Simulation summary

Q: What does DFT-PBEsol give for Cu2In2Sb (C2/m)?
A: The minimum nearest-neighbour distance is 2.421 angstrom.

Task: estimate the DFT-PBEsol result for Er2Si2O7 (C2/m).
Answer: minimum nearest-neighbour distance 1.633 angstrom

Task: estimate the DFT (r2SCAN) result for Zr8N2O (C2/m).
Answer: minimum nearest-neighbour distance 2.174 angstrom

Q: What does DFT (r2SCAN) give for In2TeMoO8 (Cmmm) (remark: doubtful: the cell's symmetry or starting geometry may have kept it from a lower structure)?
A: The minimum nearest-neighbour distance is 1.902 angstrom.

Task: estimate the DFT (r2SCAN) result for K2IrBr6 (C2/m).
Answer: minimum nearest-neighbour distance 2.471 angstrom

Task: estimate the hybrid DFT (HSE06) result for ordered KTe0.5Se1.5 (P2_1/c).
Answer: minimum nearest-neighbour distance 2.484 angstrom

Q: What does hybrid DFT (HSE06) give for Mg3SeTe2 (Cc)?
A: The minimum nearest-neighbour distance is 2.594 angstrom.

Task: estimate the DFT (r2SCAN) result for Zr6C5 (C2/m).
Answer: minimum nearest-neighbour distance 2.252 angstrom

Q: What does DFT-PBEsol give for Ga2S3 (Cm)?
A: The minimum nearest-neighbour distance is 2.188 angstrom.

Q: What does DFT (r2SCAN) give for FrRbCu2Te2 (Cm)?
A: The minimum nearest-neighbour distance is 2.524 angstrom.

Q: What does DFT (r2SCAN) give for Pd5Ge (C2/m)?
A: The minimum nearest-neighbour distance is 2.478 angstrom.

Q: What does DFT (r2SCAN) give for Ba2Ca3Ag2 (C2/m)?
A: The minimum nearest-neighbour distance is 3.109 angstrom.